Calculated properties

amorphous In-Ga oxide (In:Ga = 3:1), Ga atom (neighbours O at 1.86, 1.88, 1.90, 2.00 and 2.15 Å; nearest metal Ga at 2.96 Å; 2.19 Å from the defect) at an O vacancy (charge +2; the missing O was bonded to 3 In and 1 Ga; nearest metals In at 2.0 Å, In at 2.0 Å, Ga at 2.2 Å, In at 2.6 Å and Ga at 3.7 Å) by LAK ΔSCF on r2SCAN geometries (remark: not checked against measurements; a learned potential made the glass; without the cell's charged background, about 0.2 eV higher per unit of positive charge) → ΔBE(Ga 2p) relative to the Ga mean in the defect-free film 0.09 eV
reaction Rh(EtCp)(cod)* → Rh(cyclo[C(CHCH3)CHCHCHCH])(cod)* + H* on Rh(100), cod: 1,5-cyclooctadiene by optB88-vdW//rev-vdW-DF2 (remark: the same calculation in rev-vdW-DF2 missed its lab check; an adsorbed state has a lower form, perhaps behind a barrier) → activation energy (E$_a$) relative to the adsorbed reactant state 0.33 eV
hexagonal BN [P6$_3$/mmc], layered hexagonal, tensile strain along [2-1-10], remaining stress components relaxed to zero by r2SCAN+rVV10 → elastic strain energy per atom under a tensile strain of 1% 2.4 meV per atom, elastic strain energy per atom under a tensile strain of 2.5% 14.5 meV per atom, elastic strain energy per atom under a tensile strain of 5% 55.6 meV per atom, elastic strain energy per atom under a tensile strain of 7.5% 119.7 meV per atom, elastic strain energy per atom under a tensile strain of 10% 203.3 meV per atom, elastic strain energy per atom under a tensile strain of 12.5% 303.0 meV per atom
monoclinic HfO$_2$ (-111) surface after fluorination (18.3 × 10¹⁴ F atoms/cm²), surface Hf atom (bonded to 3 O and 4 F, and to Cl of the adsorbate; 2.0 Å below the adsorbate-free surface's top heavy atom) beside intact adsorbed ZrCl4, θ = 0.76 nm⁻² by r2SCAN ΔSCF on r2SCAN+rVV10 geometries (remark: its lab check passed, but had no case like this; the surface is metastable, as it has a lower form; partly dissociated, with a bond stretched by over 18%; less sure, as electrons probably drifted into a level that the hole pulls down; less sure for a transition metal in a compound) → XPS chemical shift of Hf 4f7/2 from the substrate component 0.99 eV, final-state (screening) contribution to the Hf 4f7/2 binding energy shift from the substrate line 0.07 eV
GaN:Sc (P6₃mc) with [Sc] = 6.1×10²⁰ cm⁻³ (1.39% of Ga sites), neutral dopants arranged periodically, fixed undoped r2SCAN cell, without spin-orbit interaction by LAK on r2SCAN geometries (remark: not checked against measurements) → number of free carriers per dopant atom in the host bands 0.00
non-crystalline In-Ga oxide of metal composition In:Ga = 1:5, O atom (bonded to 3 Ga; 3.24 Å from the defect) at interstitial H (charge +1; as a hydroxyl; nearest metals Ga at 2.4 Å, Ga at 2.6 Å, Ga at 2.7 Å, In at 2.8 Å and In at 2.9 Å) by DFT (r2SCAN) (remark: not checked against measurements; a learned potential made the glass; without the cell's charged background, about 0.2 eV higher per unit of positive charge; with the core hole its sign may differ) → O 1s binding energy shift in the initial-state approximation, relative to the O mean in the pristine film -0.39 eV, O 1s binding energy shift in the initial-state approximation, relative to the same atom without the defect -0.23 eV
INT2 of the aqueous H$_2$O$_2$ oxidation of the Cd-Te bond in the Cd(OH)(H$_2$O)$_2$-TeH cluster model of CdTe, 3 further explicit waters, etchant at 1 mol/L, multistep oxidation; at this point: with the bond whole and no new group other than water on the metal after the oxidant has split by B3LYP-D4/C-PCM → Cd–Te distance to the leaving group 2.796 Å
stack of MoS2, WS2 and WS2 (bottom to top) in AbA BcB AbA stacking, stacking order: bottom → top, anions: uppercase, in-plane lattices: strained to match by rev-vdW-DF2 (remark: not checked against measurements; this method probably binds layers somewhat too strongly) → interlayer adhesion energy per interface 22.43 meV/Å^2
Ti(CH3)Cl3 adsorbed on Al-terminated γ-TiAl(110) precovered with 3.7 CH3CH(CH2)CH3 per nm², periodic surface cell of 1.37 square nanometres by r2SCAN+rVV10//rev-vdW-DF2 (remark: the same calculation in rev-vdW-DF2 missed its lab check on clean surfaces; the layer rearranges into a higher form than its reference, and a lower one may exist; may include a further rebuilding of the surface; the slab's lower magnetic state isn't used) → adsorption energy E$_{ads}$ (negative = bound) -0.58 eV, ΔE$_{ads}$ relative to the clean surface (positive = weaker adsorption) 1.92 eV
non-crystalline Ga-Zn oxide of metal composition Ga:Zn = 1:2, O atom (neighbours Ga at 1.86 Å (which has 4 O), Zn at 1.95 Å (4 O), Zn at 1.97 Å (4 O), Zn at 2.20 Å (4 O)), sample 2, generated by quenching, no defect introduced, smeared by 1 eV, energy axis anchored to the peak position measured for ZnO by LAK with a full core hole on r2SCAN geometries (remark: such values missed their lab check; a learned potential made the glass) → oxygen K-edge XAS onset (0.25 Mb cross-section threshold) 532.35 eV, O K-edge XAS centroid (528–548 eV) 538.91 eV, energy position of peak 1 of 3 in the O K-edge X-ray absorption near-edge structure 534.2 eV, O K-edge NEXAFS peak energy (2nd peak out of 3) 536.4 eV, energy position of peak 3 of 3 in the O K-edge absorption spectrum 544.5 eV
Zn-site-doped ZnTe (F-43m) with 5.6×10²⁰ Ga atoms per cm³ (3.12% of that sublattice), neutral dopant superlattice, r2SCAN+rVV10 cell parameters of the undoped host by DFT (r2SCAN) (remark: not checked against measurements) → average linear lattice strain if the cell were allowed to relax 0.212 %, linear lattice strain per unit dopant concentration 3.81 Å3, calculated strain-induced band-gap shift (dopant lattice strain only) -0.033 eV
Mg-substituted polar orthorhombic ZrO$_2$ with Mg on 3.12% of cation sites, having compensating vacancies on 1.56% and uncompensated vacancies on 3.12% of its O sites, fully relaxed (zero stress), one Zr$_{31}$MgO$_{61}$ SQS realization, single ferroelectric domain, Voigt axes 1 ∥ long lattice vector and 3 ∥ P counted from fluorite by DFT-PBEsol (remark: not checked against measurements; functionals disagree widely) → e$_{33}$ -1.43 C m⁻²
Co(0001) with an adatom, reaction Co(hfac)2* → Co(hfac)2(g) at the added Co atom (originally bonded to 3 Co), in-plane supercell area: 1.31 nm2 by rev-vdW-DF2//r2SCAN+rVV10 (remark: not checked against measurements; another spin state is close in energy; crowded by its periodic images) → E$_{des}$ of the etch product 3.21 eV
SiO$_2$/Si(001) interface, Si dangling bond (backed by three Si, a model of the Pb1 centre) near the interface, 0.6 Å into the Si from interface 2, total charge 0, reaction: Si-H + H2S → Si-SH + H2 by RPBE (remark: one path at one site in one model; not checked against measurements) → E$_a$,rev 1.74 eV
gas-phase protolysis Mo((CH3)3CN)2(N(CH3)2)2 + H2O2 → Mo((CH3)3CN)2(N(CH3)2)(OOH) + HN(CH3)2 by transition-state theory with Eckart tunneling on PW6B95-D3(BJ)//ωB97X-D3(BJ) (remark: the same calculation in ωB97M-V missed its lab check on rates; overstated, as the saddle lies below the reactants) → log₁₀[k$_∞$(100 °C)/(cm³ molec⁻¹ s⁻¹)] -16.5, log₁₀[k$_∞$(200 °C)/(cm³ molec⁻¹ s⁻¹)] -16.4, log₁₀[k$_∞$(300 °C)/(cm³ molec⁻¹ s⁻¹)] -16.3, log₁₀[k$_∞$(400 °C)/(cm³ molec⁻¹ s⁻¹)] -16.2
La/H co-doped o-HfO$_2$ (nonpolar Pbcn, La on 3.12% of cation sites, H on 1.56% of anion sites), no applied stress, one SQS realization with cell contents Hf$_{31}$LaO$_{63}$H by r2SCAN+rVV10 → unit-cell volume per cation site 36.63 Å3
Al(CH$_3$)$_3$(a) → Al(CH$_3$)$_2$(a) + CH$_3$(a) on Al-terminated RuAl(100) with 1.9 adsorbed PF$_3$ per nm², periodic surface cell of 1.07 square nanometres by RPBE//rev-vdW-DF2 (remark: an adsorbed state may be short-lived) → activation energy (E$_a$) relative to the adsorbed reactant state 0.69 eV
wurtzite GaN [P63mc], Mg on Ga's site next to Zn on Ga's site, net spin 1 μB at charge -1 and 0 μB at charge -2 by DFT (r2SCAN) (remark: the pair isn't bound at some charges) → mass-weighted displacement ΔQ between charge states -1 and -2 0.90 amu^½ Å, maximum ionic displacement between the -1 and -2 charge states 0.05 Å
non-crystalline In-Zn oxide of metal composition In:Zn = 2:1, Zn atom (bonded to 4 O; 3.32 Å from the defect) at an O vacancy (charge +2; the missing O was bonded to 3 In; nearest metals In at 2.0 Å, In at 2.3 Å, Zn at 3.3 Å, In at 3.3 Å and In at 3.6 Å) by HSE06 on r2SCAN geometries (remark: such values missed their lab check; a learned potential made the glass; the structure isn't a minimum in HSE06; includes a lasting rearrangement of the glass) → C_Q(⁶⁷Zn) -17.5 MHz
amorphous phase of In-Ga-Zn-O with 1:3:6 cation stoichiometry, Zn atom (bonded to 4 O; 2.86 Å from the defect) at an O vacancy (charge 0; the missing O was bonded to 4 Zn; nearest metals Zn at 1.6 Å, Zn at 1.8 Å, Zn at 1.8 Å, Zn at 2.9 Å and Zn at 3.1 Å) by DFT (r2SCAN) (remark: not checked against measurements; a learned potential made the glass; with the core hole its sign may differ) → Zn 1s binding energy shift in the initial-state approximation, relative to the Zn mean in the pristine film 0.53 eV, Zn 1s binding energy shift in the initial-state approximation, relative to the same atom without the defect 0.27 eV
HfO$_2$ (orthorhombic, Pca21, polar) with 3.12% of the anions replaced by N and 3.12% by H, polar–spacer layer exchange pathway, uniform ferroelectric switching in a Hf$_{32}$O$_{60}$N$_2$H$_2$ supercell at zero stress by DFT (LDA) (remark: not checked against measurements) → total energy change on polarization reversal with the dopant configuration frozen 39.7 meV per formula unit, c-axis spontaneous polarization, half the polarization change on switching 55.4 μC/cm²
t-ZrO$_2$ (P42/nmc) with 3.12% N on the anion sites and 1.56% compensating O vacancies (per O site), epitaxially constrained to the polar phase's 0% biaxially strained (001) plane, in its own most stable orientation, Zr$_{32}$O$_{61}$N$_2$ cell by HSE06 on r2SCAN+rVV10 geometries (remark: not checked against measurements) → calculated energy band gap (counting any defect levels) 4.92 eV
the aqueous cleavage of the Ti-N bond of Ti(NH2)3-NHTi(NH2)3 (a cluster model of a nitrogen-rich nitride of Ti) by acid hydrolysis with H3O⁺, 3 further explicit waters, etchant at 1 mol/L, hydrolysis by B3LYP-D4/C-PCM (remark: this method missed its lab check; the metal has fewer neighbors than in many solids, so may react far more easily than its film; the metal may hold too few waters; ωB97M-V's barriers on metals are below measured ones; forms with a further bridge, which can be much lower, were left out) → ΔG at 25 °C from the lower to the upper of the two points defining the ωB97M-V barrier 24.9 kJ/mol
second transition state in the aqueous cleavage of the Si-O bond of Si-OH at a corner of the cage Si4O6, whose other corners bear H (a cluster model of SiO2) by F⁻, 3 further explicit waters, etchant at 1 mol/L, associative path; at this point: Si-O breaks and H transfer by B3LYP-D4/C-PCM → Si–O distance to the leaving group 2.903 Å, modulus of the imaginary frequency ω$_i$ 50 cm-1